Simulation summary

* hydroxylated α-cristobalite SiO₂(101) (single silanols, 4.9 OH/nm²), band of the bend of CH bonded to two C and Hf (mixed with the C-C stretch of CH bonded to two C and Hf; the 2nd highest in wavenumber of 4 such; 6 modes per cell) at the reacting site after the step O-H* + Hf(MeCp)2Me(OMe) → O-Hf(MeCp)2Me* + MeOH, 1.6 nm² supercell: rev-vdW-DF2 (remark: such values missed their lab check in r2SCAN+rVV10; the product may have lower forms) harmonic wavenumber (intensity-weighted mean) 1042 cm-1
* Si(110), with one H on each top Si atom, then modified (added H: 1.6 per nm²), recoil ejection of SiH2 from the surface, kick along the outward normal to the group SiH2 as a whole, which has 2 Si-Si bonds to the surface and whose Si lies 1.30 Å below the highest atom, 1.25 nm² cell at 0 K, one trajectory after a recoil of 6.839 eV: r2SCAN molecular dynamics rise of the SiH2 (at 8.22 fs) 0.53 Å, rise of the SiH2 (at 17.37 fs) 1.06 Å, rise of the SiH2 (at 28.11 fs) 1.55 Å, rise of the SiH2 (at 42.12 fs) 2.01 Å, rise of the SiH2 (at 65.56 fs) 2.52 Å
* polar orthorhombic (Pca21) Hf0.5Zr0.5O2 with Zn on 3.12% of the cation sites and compensating vacancies on 1.56% of the O sites, (111) film at +2% biaxial strain, one quasi-random Zr16Hf15ZnO63 cell, uniform polarization reversal through the tetragonal structure: LDA (remark: not checked against measurements; the tetragonal structure is distorted) switching barrier 26.3 meV per formula unit, energy of the reversed state relative to the start, with the dopants left in place 4.3 meV per formula unit, spontaneous polarization (half the charge switched along c) 46.8 μC/cm²
* bare Co(0001), ordered monolayer of the phosphonic acid C7H9O3P (R-PO(OH)2 → RPO3H* + ½ H2, R = benzyl), 3.81 molecules per nm², 2 per cell: r2SCAN+rVV10 on rev-vdW-DF2 geometries (remark: this kind of calculation missed its lab check; such changes were mostly too negative) change in work function on coating -1.89 eV